| Compound | Case | Theory | Remark | 0 K dissociation energy [eV] |
|---|---|---|---|---|
| the gas-phase dissociation Hf(OMe)3(SMe)⁺ → Hf(OMe)3 + SMe⁺ | - | ωB97M-V//ωB97X-D3(BJ) | not checked against measurements | 5.09 |
| gas-phase dissociation ZnMe(OSiH3)⁻ → ZnMe + SiH3O⁻ | - | ωB97M-V//ωB97X-D3(BJ) | not checked against measurements | 1.57 |
| gas-phase dissociation InCl2(NC4H8)⁺ → InCl(NC4H8)⁺ (as loosely held pieces) + Cl | ligand: pyrrolidino | ωB97M-V//ωB97X-D3(BJ) | not checked against measurements; the ion is at best metastable | 0.84 |
| gas-phase dissociation PdCp(allyl)⁺ → Pd(allyl)⁺ + Cp | - | ωB97M-V//ωB97X-D3(BJ) | not checked against measurements | 2.47 |
| the gas-phase dissociation AsCl2(NHMe)⁻ → AsCl2 + NHMe⁻ | - | ωB97M-V//ωB97X-D3(BJ) | not checked against measurements | 3.80 |
| gas-phase dissociation AlMe(OiPr)⁺ → Al(OiPr) + CH3⁺ | - | ωB97M-V//ωB97X-D3(BJ) | not checked against measurements | 4.85 |
| gas-phase dissociation GaMe2(OSiH3)⁻ → GaMe(OSiH3) + CH3⁻ | - | ωB97M-V//ωB97X-D3(BJ) | not checked against measurements | 3.39 |
| gas-phase dissociation MoCl4(OEt)⁺ → MoCl3(OEt) + Cl⁺ | - | ωB97M-V//ωB97X-D3(BJ) | not checked against measurements; far from the other functionals; the ion is at best metastable | 6.47 |